{"formula": "LiO5Pd4", "sg": "P2/m, monoclinic", "xc": "r²SCAN", "formation energy with respect to competing phases [meV per atom]": 18, "total density of states (TDOS) at EF [per eV per atom]": 0.31}
{"formula": "rhombohedral NbO6Pb2Sc", "sg": "R3, rhombohedral", "xc": "HSE", "remark": "with spin-orbit coupling", "formation energy with respect to competing phases [meV per atom]": 37}
{"formula": "Li16Cu5Al11", "sg": "I-43m", "xc": "r²SCAN", "formation energy with respect to competing phases [meV per atom]": 10, "atomization energy per atom [eV per atom]": 2.84, "total density of states (TDOS) at EF [per eV per atom]": 0.25}
{"formula": "MnRuAl3", "sg": "I4mm", "xc": "r²SCAN", "formation energy with respect to competing phases [meV per atom]": 93, "total density of states (TDOS) at EF [per eV per atom]": 0.38}
{"formula": "PdS", "sg": "P42/mmc, tetragonal", "xc": "r²SCAN", "formation energy with respect to competing phases [meV per atom]": 8, "total density of states (TDOS) at EF [per eV per atom]": 0.06}
{"formula": "MoNW", "sg": "P4/nmm, tetragonal", "xc": "r²SCAN", "remark": "with spin-orbit coupling", "formation energy with respect to competing phases [meV per atom]": 95}
{"formula": "B2HfO6Sn", "sg": "P-1, triclinic", "xc": "r²SCAN", "formation energy with respect to competing phases [meV per atom]": 62}
{"formula": "Ga7AlSb4As4", "sg": "Pm", "xc": "r²SCAN+rVV10", "formation energy with respect to competing phases [meV per atom]": 28}